Calculated properties

| crystal | space group | theory | result |
|---|---|---|---|
| Na₂ThBr₆ | Pnnm | hybrid DFT (HSE06) | calculated minimum direct band gap 5.45 eV; calculated E_g (with SOC) 5.25 eV; calculated lowest direct energy gap with spin–orbit effects 5.34 eV |
| Sc3ZrIr4 | R-3m | DFT (r2SCAN) | volumetric mass density 12.1 g/cm3 |
| SrHfGe₂O₇ | C2 | DFT (r2SCAN) | modulus of rigidity 55.2 GPa; Young modulus 144 GPa; Poisson's coefficient ν 0.30; volumetric mass density 5.73 g/cm3; bulk modulus −V(∂P/∂V) 116 GPa; A_U 1.3 |
| YPt₂Zn₃ | P6/mmm | DFT (r2SCAN) | interband contribution to ε_2 at 0.5 eV 52; interband contribution to ε_2 at 0.75 eV 26; interband contribution to ε_2 at 1 eV 23; interband contribution to ε_2 at 1.25 eV 23; interband contribution to ε_2 at 1.5 eV 14; interband contribution to ε_2 at 2 eV 6.6 |